First-principles data

compound & symmetry & method & n-type dopability limit below the conduction-band minimum (CBM) [eV] & Fermi-level limit for hole doping, measured upward from the top of the valence band [eV] & larger of the n-type and p-type doping limits [eV] \\
\hline
NbBa$_2$Li$_3$N$_4$ & #15 & the study of doping limits (r²SCAN+rVV10, against HSE06's band edges) & 0.96 & 1.04 & 1.04 \\